DFT results

crystal	method	remark	result
an O vacancy holding one H in amorphous Sn-Zn oxide (Sn:Zn = 1:1)	r2SCAN	a learned potential made the glass; not checked against measurements; in r2SCAN it would probably ionise first at some sites	standard deviation over sites of the lowest single-hop barrier (charge +1, from H on metal to a hydroxyl) 0.37 eV
an O vacancy in amorphous In-Al oxide (In:Al = 2:1)	DD-PBE0	a learned potential made the glass; not checked against measurements	standard deviation over sites of the lowest single-hop barrier (charge +2, the vacancy moves) 0.32 eV
interstitial oxygen in amorphous indium gallium zinc oxide (In:Ga:Zn = 1:3:6)	DD-PBE0	a learned potential made the glass; not checked against measurements; it may sooner change its charge at some sites; a lower hop is often missed	standard deviation over sites of the lowest single-hop barrier (charge -2, the spare oxide ion moves on) 0.36 eV
amorphous indium tin oxide (In:Sn = 5:1 in atomic ratio) with interstitial hydrogen	HSE06 (relaxed in HSE06)	a learned potential made the glass; not checked against measurements; in r2SCAN it would probably ionise first at most sites; a larger cell would probably lower r2SCAN's barrier at some sites	standard deviation over sites of the lowest single-hop barrier (charge -1, H moves among the metals) 0.47 eV
interstitial H in amorphous Al-Sn-Zn oxide (Al:Sn:Zn = 1:2:4)	r2SCAN	a learned potential made the glass; not checked against measurements	standard deviation over sites of the lowest single-hop barrier (charge +1, the proton moves to another O) 0.24 eV
interstitial H in amorphous Sn-Zn oxide (Sn:Zn = 1:2)	HSE06 (relaxed in HSE06)	a learned potential made the glass; not checked against measurements	standard deviation over sites of the lowest single-hop barrier (charge +1, the proton moves to another O) 0.31 eV
F_O in amorphous In-Ga oxide (In:Ga = 1:5)	DD-PBE0	a learned potential made the glass; not checked against measurements; a lower hop is often missed; one hop doesn't show how mobile it is	standard deviation over sites of the lowest single-hop barrier (charge +1, F moves to another place) 0.66 eV
interstitial H in amorphous Ga-Sn-Zn oxide (Ga:Sn:Zn = 1:2:4)	HSE06 (relaxed in HSE06)	a learned potential made the glass; not checked against measurements; a larger cell would probably lower r2SCAN's barrier at some sites	standard deviation over sites of the lowest single-hop barrier (charge -1, from H on metal to a hydroxyl) 0.47 eV
interstitial oxygen in amorphous indium gallium zinc oxide (In:Ga:Zn = 1:4:1)	HISS	a learned potential made the glass; not checked against measurements; it may sooner change its charge at most sites; a lower hop is often missed	standard deviation over sites of the lowest single-hop barrier (charge 0, the O-O bond passes to another pair of O) 0.30 eV
interstitial fluorine in amorphous indium gallium zinc oxide (In:Ga:Zn = 2:1:2)	HSE06	a learned potential made the glass; not checked against measurements; a lower hop is often missed; one hop doesn't show how mobile it is	standard deviation over sites of the lowest single-hop barrier (charge -1, F moves to another place) 0.44 eV
interstitial fluorine in amorphous indium gallium zinc oxide (In:Ga:Zn = 1:1:4)	HSE06	a learned potential made the glass; not checked against measurements; a lower hop is often missed; one hop doesn't show how mobile it is	standard deviation over sites of the lowest single-hop barrier (charge -1, F moves to another place) 0.33 eV
amorphous indium tungsten oxide (In:W = 5:1 in atomic ratio) with interstitial hydrogen	HSE06	a learned potential made the glass; not checked against measurements	standard deviation over sites of the lowest single-hop barrier (charge +1, the proton moves to another O) 0.35 eV
an O vacancy holding one H in amorphous Ga-Zn oxide (Ga:Zn = 1:5)	DD-PBE0	a learned potential made the glass; not checked against measurements	standard deviation over sites of the lowest single-hop barrier (charge +1, H moves among the metals) 0.56 eV
Cl on O's site in amorphous In-Zn oxide (In:Zn = 1:1)	HSE06	a learned potential made the glass; not checked against measurements; a lower hop is often missed; one hop doesn't show how mobile it is	standard deviation over sites of the lowest single-hop barrier (charge +1, Cl moves to another place) 0.51 eV
interstitial chlorine in amorphous indium gallium zinc oxide (In:Ga:Zn = 5:1:3)	HISS	a learned potential made the glass; not checked against measurements; a lower hop is often missed; one hop doesn't show how mobile it is	standard deviation over sites of the lowest single-hop barrier (charge -1, Cl moves to another place) 0.86 eV
H_O (one H on an O site) in amorphous In-Ga-Sn oxide with In:Ga:Sn = 4:1:1	HSE06 (relaxed in HSE06)	a learned potential made the glass; not checked against measurements; in r2SCAN it would probably ionise first at some sites	standard deviation over sites of the lowest single-hop barrier (charge +1, from H on metal to a hydroxyl) 0.26 eV; standard deviation over sites of the lowest single-hop barrier (charge +1, H moves among the metals) 0.50 eV
low-density amorphous InGaZnO4 (mass density 5.24 g/cm³) containing an Cl_i defect	r2SCAN	a learned potential made the glass; not checked against measurements; a lower hop is often missed; one hop doesn't show how mobile it is	standard deviation over sites of the lowest single-hop barrier (charge -1, Cl moves to another place) 0.32 eV
amorphous gallium zinc oxide (Ga:Zn = 2:1 in atomic ratio) with interstitial oxygen	HISS	a learned potential made the glass; not checked against measurements; a lower hop is often missed	standard deviation over sites of the lowest single-hop barrier (charge -2, the spare oxide ion moves on) 0.41 eV
amorphous indium zinc oxide (In:Zn = 1:2 in atomic ratio) with interstitial oxygen	DD-PBE0	a learned potential made the glass; not checked against measurements; it may sooner change its charge at most sites; a lower hop is often missed	standard deviation over sites of the lowest single-hop barrier (charge 0, the O-O bond passes to another pair of O) 0.22 eV
H-occupied O vacancy in amorphous In-Si oxide with In:Si = 5:1	DD-PBE0	a learned potential made the glass; not checked against measurements; in r2SCAN it would probably ionise first at some sites	standard deviation over sites of the lowest single-hop barrier (charge +1, from H on metal to a hydroxyl) 0.51 eV; standard deviation over sites of the lowest single-hop barrier (charge +1, H moves among the metals) 0.53 eV
interstitial fluorine in amorphous indium gallium zinc oxide (In:Ga:Zn = 4:1:1)	r2SCAN	a learned potential made the glass; not checked against measurements; a lower hop is often missed; one hop doesn't show how mobile it is	standard deviation over sites of the lowest single-hop barrier (charge -1, F moves to another place) 0.45 eV